The (010) face of monoclinic ordered Ga0.25Al0.75As in Cm (slab thickness = 4.0 Å) was studied in r²SCAN (remark: doubtful: it includes the strain energy of another functional's geometry), where its surface energy σ equals 0.64 J/m2.